{"formula": "Co2PdPt", "sg": "P4/mmm", "xc": "HSE06", "remark": "doubtful: the cells may be in different spin or electronic states, so their differences needn't come from the stated change", "density of electronic states g(E) within roughly 0.2 eV on either side of the Fermi level [states/eV per atom]": 0.456, "DOS spin polarization near EF [%]": -52.39, "maximum local spin moment [μ_B]": 2.411}
{"formula": "Fe3Hf2Mo", "sg": "R-3m", "case": "substitutional rhenium impurity at the molybdenum site, 1 in 4", "xc": "PBEsol", "remark": "not the ground state", "density of electronic states g(E) within roughly 0.4 eV on either side of the Fermi level [states/eV per atom]": 1.083, "DOS spin polarization near EF [%]": -16.05, "M_tot per cell [μ_B]": 6.328, "maximum local spin moment [μ_B]": 0.680}
{"formula": "F2O6P2Ti", "sg": "P-3m1", "case": "freestanding sheet, 3 layers", "xc": "mTASK", "hole effective mass (harmonic mean over directions) [mₑ]": 1.306}
{"formula": "Sb5Sc6Se", "sg": "C2/m", "xc": "PET-OMAD-S (machine-learned potential)", "remark": "without LO-TO splitting", "highest Γ-point phonon frequency [1/cm]": 245}
{"formula": "AsFO", "sg": "P2_1", "xc": "rVV10", "remark": "doubtful", "lattice constant a [angstrom]": 4.000}
{"formula": "α′-Ag3In", "sg": "Pm-3m", "case": "substitutional tantalum impurity at the silver site, 1 in 24", "xc": "r2SCAN", "density of electronic states g(E) within roughly 0.4 eV on either side of the Fermi level [states/eV per atom]": 0.296}
{"formula": "B2Pd13", "sg": "P-1", "case": "substitutional gallium impurity at the boron site, 1 in 4", "xc": "r2SCAN", "substitution energy E_sub [eV]": 1.01}
{"formula": "Cr2MnO8W", "sg": "Cmmm", "xc": "PBEsol", "remark": "not the ground state; without LO-TO splitting", "highest Γ-point phonon frequency [1/cm]": 781}